Simulation summary

- Ti6AuIn (space group Pm-3): DFT (r2SCAN) d ln M/d ln V 5.72, bulk modulus under hydrostatic loading 124 GPa
- calcium gallium nitride Ca5Ga2N4 (space group Cmce): DFT (r2SCAN) d ln M/d ln V 0.60, bulk modulus under hydrostatic loading 74.8 GPa
- tin molybdenum oxide SnMoO2 (space group P2/c): r2SCAN+U d ln M/d ln V 0.34, bulk modulus under hydrostatic loading 119 GPa
- Y-In compound Y3In (space group P63/mmc): DFT (r2SCAN) d ln M/d ln V 0.78, bulk modulus under hydrostatic loading 50.1 GPa
- W-Fe-Pd compound WFe4Pd (space group F-43m): DFT (r2SCAN) d ln M/d ln V 1.21, bulk modulus under hydrostatic loading 189 GPa
- Mn2CrGe (space group F-43m): DFT (r2SCAN) d ln M/d ln V 0.63, bulk modulus under hydrostatic loading 96.1 GPa
- scandium hafnium silicide ScHf2Si2 (space group P4/mbm): DFT (r2SCAN) d ln M/d ln V -0.31, bulk modulus under hydrostatic loading 131 GPa
- molybdenum manganese phosphide MoMnP (space group Pnma): DFT (r2SCAN) d ln M/d ln V 2.15, bulk modulus under hydrostatic loading 198 GPa
- Ti2SbSe2 (space group R-3m): r2SCAN+rVV10 d ln M/d ln V 0.77, bulk modulus under hydrostatic loading 40.0 GPa
- barium manganese antimonide BaMnSb2 (space group I4/mmm): r2SCAN+rVV10 d ln M/d ln V 0.21, bulk modulus under hydrostatic loading 41.9 GPa
- cubic perovskite EuPdH3: DFT (r2SCAN) d ln M/d ln V 0.00, bulk modulus under hydrostatic loading 95.3 GPa
- Nb-V-Fe compound Nb2VFe3 (space group R-3m): DFT (r2SCAN) d ln M/d ln V 1.30, bulk modulus under hydrostatic loading 188 GPa
- η-Mn3N2 (space group I4/mmm): DFT (r2SCAN) d ln M/d ln V 0.65, bulk modulus under hydrostatic loading 147 GPa
- Ba-Mn-Al compound BaMn2Al9 (space group P6/mmm): DFT (r2SCAN) d ln M/d ln V 1.45, bulk modulus under hydrostatic loading 72.7 GPa
- Sc4FeRu (space group P4/mmm): DFT (r2SCAN) d ln M/d ln V 3.58, bulk modulus under hydrostatic loading 67.1 GPa
- Fe-Ni-Pt compound FeNi9Pt2 (space group P4/mmm): DFT (r2SCAN) d ln M/d ln V 0.58, bulk modulus under hydrostatic loading 221 GPa
- strontium nickel phosphide SrNi6P2 (space group Cmmm): DFT (r2SCAN) d ln M/d ln V 0.37, bulk modulus under hydrostatic loading 93.3 GPa
- copper iron sulfide Cu9Fe9S16 (space group P-42m): DFT (r2SCAN) d ln M/d ln V 0.44, bulk modulus under hydrostatic loading 78.9 GPa
- Hf-Fe-Al compound HfFe2Al5 (space group I4/mmm): DFT (r2SCAN) d ln M/d ln V 0.92, bulk modulus under hydrostatic loading 124 GPa
- calcium iron nickel arsenide Ca2FeNi3As4 (space group P-4m2): DFT (r2SCAN) d ln M/d ln V 0.71, bulk modulus under hydrostatic loading 102 GPa
- gadolinium iron boride GdFeB4 (space group Pbam): DFT (r2SCAN) d ln M/d ln V 0.63, bulk modulus under hydrostatic loading 188 GPa
- manganese gold germanide Mn2AuGe2 (space group Pmma): DFT (r2SCAN) d ln M/d ln V 0.93, bulk modulus under hydrostatic loading 85.3 GPa
- Hf4Fe2In5 (space group P2/m): DFT (r2SCAN) d ln M/d ln V 1.84, bulk modulus under hydrostatic loading 98.4 GPa
- BaCr3(BO3)4 (space group R32): r2SCAN+U d ln M/d ln V 0.44, bulk modulus under hydrostatic loading 157 GPa
- calcium iron niobium oxide Ca2FeNbO6 (space group P21/c): r2SCAN+U d ln M/d ln V 0.05, bulk modulus under hydrostatic loading 175 GPa
- Ti-Ni-Rh-Pd compound TiNiRhPd (space group Pmmm): DFT (r2SCAN) d ln M/d ln V 1.77, bulk modulus under hydrostatic loading 215 GPa
- Sc-Zr-Cu compound ScZrCu2 (space group P4/mmm): DFT (r2SCAN) d ln M/d ln V -0.11, bulk modulus under hydrostatic loading 107 GPa
- Y-Ru compound Y5Ru (space group C2/m): DFT (r2SCAN) d ln M/d ln V 0.50, bulk modulus under hydrostatic loading 47.2 GPa
- Sc-Ga-Bi compound Sc10Ga3Bi3 (space group P-62m): DFT (r2SCAN) d ln M/d ln V 8.79, bulk modulus under hydrostatic loading 73.9 GPa
- Co-Pt compound CoPt (space group Pmma): DFT (r2SCAN) d ln M/d ln V 0.24, bulk modulus under hydrostatic loading 228 GPa
- V-Cr-Pt compound V6CrPt (space group Amm2): DFT (r2SCAN) d ln M/d ln V 10.9, bulk modulus under hydrostatic loading 178 GPa
- VPd3Cu2 (space group P4/mmm): DFT (r2SCAN) d ln M/d ln V 1.74, bulk modulus under hydrostatic loading 169 GPa